PBE predicts that a Mg-for-In substitution (MgIn) in TlIn (space group R-3m) (1 of 16 replaced) has a substitutional energy of 0.02 eV.
LDA gives Br substituting for Te in SnTe2 (space group Pa-3) (1 in 16) (remark: doubtful: it includes the strain energy of another functional's geometry) a substitutional energy of -1.46 eV.
PBEsol predicts that an Au-for-Hg substitution (AuHg) in ordered Mg0.5Hg0.5In2S4 (space group F-43m) (1 of 4 replaced) has a substitutional energy of 1.28 eV.
MACE-MPA-0 (machine-learned potential) gives B substituting for C (site 2 of 2) in Hf4C3N (space group R-3m) (1 in 12) a substitutional energy of 1.72 eV.
r²SCAN predicts that Mo substituting for Sb in Na3SbSeS3 (space group R3m) (1 in 4) has a substitutional energy of -0.60 eV.
AM05 predicts that a Si-for-Sb substitution (SiSb) in Y2Pt2BiSb (space group R3m) (1 of 4 replaced) (remark: doubtful: it includes the strain energy of another functional's geometry) has a substitutional energy of 0.93 eV.
MACE-MPA-0 (machine-learned potential) predicts that B substituting for O in Mg6SnPbO2 (space group I4/mmm) (1 in 6) has a substitutional energy of 6.93 eV.
PBE predicts that an As-for-C substitution (AsC) (site 4 of 6) in WSi2C3 (space group P3m1) (1 of 24 replaced) has a substitutional energy of 2.87 eV.
LAK gives an Au-for-Pb substitution (AuPb) in La2PbS4 (space group I-42d) (1 of 4 replaced) (remark: doubtful: it includes the strain energy of another functional's geometry) a substitutional energy of 2.32 eV.
PET-OMat-S (machine-learned potential) gives a Ta-for-Th substitution (TaTh) in ThCr2Si2 (space group I4/mmm) (1 of 5 replaced) a substitutional energy of 2.39 eV.
LDA predicts that an In-for-Ti substitution (InTi) in TiMoS2Se2 (space group P-6m2) (1 of 4 replaced) (remark: doubtful: it includes the strain energy of another functional's geometry) has a substitutional energy of 4.02 eV.
r²SCAN predicts that a Cl-for-Se substitution (ClSe) in Pb3S2Se (space group I4/mmm) (1 of 5 replaced) has a substitutional energy of -0.14 eV.
PBEsol predicts that a Ti-for-Nb substitution (TiNb) in tetragonal spinel LiZnNbO4 (1 of 4 replaced) has a substitutional energy of 1.54 eV.
MACE-MPA-0 (machine-learned potential) predicts that an In-for-Sn substitution (InSn) (12-fold site) in Remeika phase La3Co4Sn13 (1 of 26 replaced) has a substitutional energy of 0.05 eV.
r²SCAN predicts that a Te-for-Sb substitution (TeSb) in ordered GaAs0.5Sb0.5 (space group P3m1) (1 of 9 replaced) (remark: doubtful) has a substitutional energy of 0.11 eV.
r²SCAN gives B substituting for C in Ti4CN3 (space group R-3m) (1 in 4) a substitutional energy of 1.13 eV.
PBE gives a Sb-for-Te substitution (SbTe) in CdTe (1 of 16 replaced) a substitutional energy of 1.54 eV.
PBE predicts that an Al-for-Ge substitution (AlGe) (site 5 of 5) in ordered Ge0.625Si0.375 (space group P3m1) (1 of 20 replaced) has a substitutional energy of 0.37 eV.
r²SCAN+SOC predicts that an Al-for-Si substitution (AlSi) (site 1 of 2) in ordered W0.5Mo0.5SiC2 (space group P3m1) (1 of 8 replaced) (remark: doubtful: it includes the strain energy of another functional's geometry) has a substitutional energy of 0.58 eV.
rev-vdW-DF2 gives a Br-for-S substitution (BrS) (site 4 of 4) in TaWS4 (space group P-3m1) (1 of 24 replaced) a substitutional energy of -0.02 eV.
PET-OMAD-S+D3(BJ) (machine-learned potential) gives a Sb-for-W substitution (SbW) in ordered W0.5Mo0.5S2 (space group P-6m2) (1 of 4 replaced) a substitutional energy of 5.53 eV.
LDA gives a Se-for-N substitution (SeN) in γ-Ge3N4 (1 of 16 replaced) (remark: doubtful: it includes the strain energy of another functional's geometry) a substitutional energy of 4.14 eV.
r²SCAN+D3(BJ)-ATM gives Hf substituting for Zr in anatase-type ZrO2 (space group I41/amd) (1 in 18) (remark: doubtful: it includes the strain energy of another functional's geometry) a substitutional energy of -0.21 eV.
revTPSS predicts that In substituting for Pt in SnPtSe4 (space group Imma) (1 in 4) (remark: doubtful: it includes the strain energy of another functional's geometry) has a substitutional energy of 0.11 eV.
LDA predicts that an As-for-Ge substitution (AsGe) (site 3 of 6) in ordered Si0.5Ge0.5 (space group P3m1) (1 of 18 replaced) has a substitutional energy of 0.49 eV.
AM05 gives an In-for-Ge substitution (InGe) (site 5 of 5) in GeC (space group Cm) (1 of 15 replaced) (remark: doubtful: it includes the strain energy of another functional's geometry) a substitutional energy of 2.34 eV.
PBEsol gives a S-for-P substitution (SP) in Ga3PAs2 (space group Imm2) (1 of 5 replaced) (remark: doubtful) a substitutional energy of 0.48 eV.
PBE predicts that a Cd-for-Y substitution (CdY) in EuY2Se4 (space group I-42d) (1 of 8 replaced) has a substitutional energy of 3.42 eV.
PBEsol gives a Bi-for-Se substitution (BiSe) (next to 2 Ta and 1 Zr) in a sheet of HfZrTaSe6 (1 of 18 replaced) (remark: doubtful) a substitutional energy of 2.02 eV.
MACE-MPA-0 (machine-learned potential) predicts that Cl substituting for S (site 4 of 4) in Mo3ReS8 (space group Pmm2) (1 in 16) (remark: doubtful: it includes the strain energy of another functional's geometry) has a substitutional energy of 0.68 eV.
PET-OMat-S (machine-learned potential) predicts that Hf substituting for Zr in ZrOs2 (space group P63/mmc) (1 in 12) has a substitutional energy of -0.02 eV.
LDA predicts that a Ge-for-Ga substitution (GeGa) in Cd2GaTaP4 (space group Pmm2) (1 of 4 replaced) (remark: doubtful: it includes the strain energy of another functional's geometry) has a substitutional energy of 0.62 eV.